First-principles data

rhombohedral Bi2Se3 (R-3m), interstitial Ag | DD-RSH-CAM + a hydrogenic model with r2SCAN's band mass (remark: a lower state may be missing; spin-orbit coupling matters here, and is left out; less sure for a partly filled d or f shell; this method missed its lab check) | donor level (+/0) above Ev: 0.75 eV | donor level (+/0) below Ec: 0.00 eV
InP, point defect Au(In), global-minimum configuration found for each charge state | DFT (r2SCAN) | double acceptor level (-/2-) above Ev: 0.69 eV | pressure dependence of the (-1/-2) level above EV, d(ET − EV)/dP: 11 meV/GPa | pressure derivative of the (-1/-2) level depth below the conduction-band minimum: 74 meV/GPa
Mn_W+O_Se complex, two substituents on neighbouring sites, in isolated free-standing monolayer 2H-WSe2 | rev-vdW-DF2 (remark: its spin or shape changed in this method; such values missed their lab check) | double acceptor level (-/2-) above Ev: 2.32 eV | double acceptor level (-/2-) below Ec: -0.73 eV | vacuum-referenced (-1/-2) charge transition level: -2.99 eV
InAlP2 (P-4m2), Ba on Al's site | DD-RSH-CAM (remark: this method missed its lab check) | acceptor level (0/-) above Ev: 0.77 eV | acceptor level (0/-) below Ec: 1.60 eV
P on S's site in free-standing monolayer WS2 (2H) under 4% biaxial tension | hybrid DFT (HSE06) (remark: such values missed their lab check) | acceptor level (0/-) above Ev: 0.56 eV | acceptor level (0/-) below Ec: 0.82 eV | vacuum-referenced (0/-1) charge transition level: -5.33 eV
interstitial Mo in amorphous SrTiO3, mean over the most stable site of each cell | HSE06 on r2SCAN geometries (remark: not checked against measurements; a learned potential made the glass; charge or spin leaves the guest in some cells) | triple donor level (3+/2+) above Ev: 3.57 eV | double donor level (2+/+) above Ev: 3.65 eV
fluorite CaF2, point defect Re(Ca) | r2SCAN with HSE06 band edges (remark: spin-orbit coupling matters here, and is left out; less sure for a partly filled d or f shell; an unsure finite-size correction; the host's gap may be too narrow) | triple donor level (3+/2+) above Ev: 2.89 eV | triple donor level (3+/2+) below Ec: 6.56 eV | triple acceptor level (2-/3-) above Ev: 8.90 eV | triple acceptor level (2-/3-) below Ec: 0.55 eV | transition level (3-/4-) above Ev: 9.14 eV | transition level (3-/4-) below Ec: 0.30 eV
AlSb (F-43m), Rh on Al's site | hybrid DFT (HSE06) (remark: spin-orbit coupling matters here, and is left out; less sure for a partly filled d or f shell) | donor level (+/0) above Ev: 0.36 eV | donor level (+/0) below Ec: 1.39 eV | acceptor level (0/-) above Ev: 0.80 eV | acceptor level (0/-) below Ec: 0.96 eV | double acceptor level (-/2-) above Ev: 1.24 eV | double acceptor level (-/2-) below Ec: 0.52 eV
ZnTe, point defect Fe(i) | r2SCAN+rVV10 with HSE06 band edges (remark: a lower state may be missing; spin-orbit coupling matters here, and is left out; less sure for a partly filled d or f shell; a charge may not be stable) | double donor level (2+/+) above Ev: 0.18 eV | double donor level (2+/+) below Ec: 2.15 eV
HfO2 (Pca21), Zr on Hf's site, net spin 0 μB at charge 0 and 1 μB at charge -1 | DFT (r2SCAN) (remark: the host itself traps this carrier about as well; this method missed its lab check) | acceptor level (0/-) above Ev: 4.81 eV | acceptor level (0/-) below Ec: 0.13 eV
orthorhombic Sb2S3, point defect Be(Sb), Wyckoff 4c, CN = 6 (S), d_avg = 2.84 Å | r2SCAN+rVV10 with HSE06 band edges (remark: this method missed its lab check) | transition level (+/-) above Ev: 0.65 eV | transition level (+/-) below Ec: 1.17 eV
S site substituted by CH in free-standing 2D 1T-ZrS2 | hybrid DFT (HSE06) (remark: one charge is never the lowest in HSE06 (negative U); such values missed their lab check) | donor level (+/0) above Ev: 1.46 eV | donor level (+/0) below Ec: 0.59 eV | vacuum-referenced (+1/0) charge transition level: -5.65 eV | acceptor level (0/-) above Ev: 0.47 eV | acceptor level (0/-) below Ec: 1.58 eV | vacuum-referenced (0/-1) charge transition level: -6.63 eV
Dy2O3 (Ia-3), interstitial Pt | DD-RSH-CAM (remark: a lower state may be missing; spin-orbit coupling matters here, and is left out; less sure for a partly filled d or f shell; a charge may not be stable; the host's gap may be too wide; this method missed its lab check) | transition level (4+/3+) above Ev: 2.26 eV | transition level (4+/3+) below Ec: 4.47 eV | triple donor level (3+/2+) above Ev: 2.30 eV | triple donor level (3+/2+) below Ec: 4.43 eV | triple acceptor level (2-/3-) above Ev: 6.50 eV | triple acceptor level (2-/3-) below Ec: 0.22 eV
beta-Ga2O3 (C2/m), Mg(Ga)-V(Ga) complex, at Ga sites with 4 O neighbors (average 1.84 Å) and 4 O neighbors (average 1.84 Å), spin moment 2 μB in the +2 charge state and 1 μB in the +1 charge state | HISS (remark: the same atoms are lower as another defect; this method missed its lab check) | double donor level (2+/+) above Ev: 1.21 eV | double donor level (2+/+) below Ec: 4.18 eV
titanium substituting for molybdenum in a free-standing 2H Janus MoSSe single layer | hybrid DFT (HSE06) (remark: such values missed their lab check) | acceptor level (0/-) above Ev: 0.89 eV | acceptor level (0/-) below Ec: 1.21 eV | vacuum-referenced (0/-1) charge transition level: -5.17 eV | double acceptor level (-/2-) above Ev: 1.78 eV | double acceptor level (-/2-) below Ec: 0.33 eV | vacuum-referenced (-1/-2) charge transition level: -4.29 eV
Nb_Pd point defect in a free-standing Cairo-pentagonal PdSe2 monolayer | r2SCAN+rVV10+SOC (remark: such values missed their lab check) | donor level (+/0) above Ev: 0.19 eV | donor level (+/0) below Ec: 1.41 eV | vacuum-referenced (+1/0) charge transition level: -5.41 eV
4H-SiC, C(Si)-C(i) complex, global-minimum configuration found for each charge state | DFT (r2SCAN) (remark: not checked against measurements) | double donor level (2+/+) above Ev: 0.72 eV | pressure dependence of the (+2/+1) level above EV, d(ET − EV)/dP: 1 meV/GPa | pressure derivative of the (+2/+1) level depth below the conduction-band minimum: 2 meV/GPa
InAl3P4 (P-43m), point defect Si(i), ordered alloy | G0W0@r2SCAN + r2SCAN relaxation energies (remark: a lower state may be missing; the guest may have taken a host atom's site; a charge may not be stable; the host's gap may be too narrow; not converged with the cell's size; not checked against measurements) | acceptor level (0/-) above Ev: 2.56 eV
cubic Sc2O3 (Ia-3), Ir on Sc's site, on the 8a site with 6 O neighbours at a mean 2.12 Å | DD-RSH-CAM (remark: spin-orbit coupling matters here, and is left out; less sure for a partly filled d or f shell; the host's gap may be too wide) | triple donor level (3+/2+) above Ev: 1.24 eV | triple donor level (3+/2+) below Ec: 6.04 eV | double donor level (2+/+) above Ev: 2.15 eV | double donor level (2+/+) below Ec: 5.13 eV | donor level (+/0) above Ev: 3.10 eV | donor level (+/0) below Ec: 4.18 eV
(Ti_MoV_Te) pair in suspended monolayer 2H-MoTe2 | r2SCAN+rVV10+SOC (remark: such values missed their lab check) | acceptor level (0/-) above Ev: 0.59 eV | acceptor level (0/-) below Ec: 0.45 eV
HfZrO4 (Cmmm), point defect Re(Hf) | hybrid DFT (HSE06) (remark: spin-orbit coupling matters here, and is left out; less sure for a partly filled d or f shell; a charge may not be stable; the carriers may be the host's own; the host's gap may be too narrow) | triple acceptor level (2-/3-) above Ev: 5.26 eV | triple acceptor level (2-/3-) below Ec: 0.10 eV
ScAl7N8 (Cm), point defect Ag(i), ordered alloy | r2SCAN with HSE06 band edges (remark: a lower state may be missing; not converged with the cell's size; less sure for a partly filled d or f shell; the host's gap may be too narrow) | transition level (+/-) above Ev: 4.57 eV | transition level (+/-) below Ec: 0.77 eV
ZnO, point defect As(O), N↑ − N↓ equivalent to 1 μB at q = 0 and 0 μB at q = -1 | hybrid DFT (HSE06) | acceptor level (0/-) above Ev: 1.97 eV | acceptor level (0/-) below Ec: 0.57 eV [measured: ZnO (P63mc): defect level above the valence band = 164 meV (for As, As-related acceptor, deeper of two, photoluminescence)]
Mg3CdTe4 (P-43m), point defect Ti(i), ordered alloy | DD-RSH-CAM (remark: a lower state may be missing; spin-orbit coupling matters here, and is left out; less sure for a partly filled d or f shell; this method missed its lab check) | double donor level (2+/+) above Ev: 2.02 eV | double donor level (2+/+) below Ec: 1.33 eV | donor level (+/0) above Ev: 3.08 eV | donor level (+/0) below Ec: 0.27 eV